| compound | symmetry | case | functional | remark | result |
|---|---|---|---|---|---|
| InWTi<sub>2</sub> | P4/mmm, #123 | W<sub>Ti</sub><sup>×</sup> defect, 32-atom cell, from the pure elements | HSE06 | doubtful: it includes the strain energy of another functional's geometry | formation energy E<sub>f</sub> 1.0 eV |
| Sc<sub>4</sub>Ge<sub>2</sub>N | I4/mmm, #139 | C<sub>N</sub> defect, 1 in 5 | HSE12s | - | mean density of states in a window of roughly ±0.4 eV centred on E<sub>F</sub> 0.542 states/eV per atom |
| Mg3CdSn2O8 | Imm2 | Cl substituting for O (next to 1 Cd, 2 Mg and 1 Sn), 1 in 16 | r2SCAN | - | lattice constant a 6.301 angstrom; lattice parameter b 6.379 angstrom; lattice constant c 8.838 angstrom; mean dopant-site bond length (CN = 4) 2.542 angstrom; per-atom volume change ΔV/V<sub>0</sub> 4.517 % |
| Ga<sub>2</sub>Sr<sub>4</sub>SiGeN<sub>2</sub> | Pm, #6 | - | PBEsol+D3(BJ) | doubtful: it includes the strain energy of another functional's geometry | ΔE<sub>mix</sub> vs. P21/m Sr<sub>2</sub>GaGeN and P21/m Sr<sub>2</sub>GaSiN 0.021 meV atom⁻¹ |
| GaHf<sub>3</sub>C | Cmcm, #63 | - | PBEsol | - | ΔH<sub>f</sub> -0.7 eV per atom |
| MnCr<sub>5</sub>Si<sub>2</sub> | P-4m2, #115 | Cr<sub>Si</sub><sup>×</sup> defect, 32-atom cell | SG4 | - | mean density of states in a window of roughly ±0.4 eV centred on E<sub>F</sub> 0.849 states/eV per atom |
| chalcopyrite ZnGeAs<sub>2</sub> | - | Ga<sub>Ge</sub> defect, 1 in 10 | PBEsol | doubtful | ΔE<sub>sub</sub> -0.3 eV |
| Al8Si | I4/mmm | - | r2SCAN | - | lattice constant a 8.390 angstrom; lattice constant c 3.994 angstrom; theoretical density 2.881 g/cm3; mean nearest-neighbour (NN) spacing 2.786 angstrom; shortest interatomic distance d<sub>min</sub> 2.784 angstrom |
| Rh<sub>5</sub>Ru<sub>4</sub> | I4/mmm, #139 | - | PBEsol | - | C<sub>33</sub> 515.6 GPa; C<sub>44</sub> 244.9 GPa; Voigt-Reuss-Hill Poisson ratio ν<sub>VRH</sub> 0.239; polycrystalline longitudinal elastic wave velocity v<sub>l</sub> 6.779 km s⁻¹; polycrystalline transverse sound velocity 3.968 km s⁻¹; Debye temperature derived from elastic moduli 551.0 K |
| GaS | R-3m, #166 | Ru<sub>S</sub> defect, 1 in 14 | r2SCAN+rVV10 | - | lattice constant a 3.591 angstrom; lattice constant c 22.13 angstrom; mean dopant-site bond length (CN = 3) 2.534 angstrom; per-atom volume change ΔV/V<sub>0</sub> -4.670 % |
| ReAgKBr<sub>3</sub>Cl<sub>3</sub> | P1, #1 | - | AM05 | doubtful: it includes the strain energy of another functional's geometry | ΔH<sub>f</sub> -0.7 eV per atom |
| BaPdAlSi₂(100) surface | #119 | slab thickness = 6.4 Å | r2SCAN+rVV10 | - | mean density of states in a window of roughly ±0.2 eV centred on E<sub>F</sub> 0.518 states/eV per atom |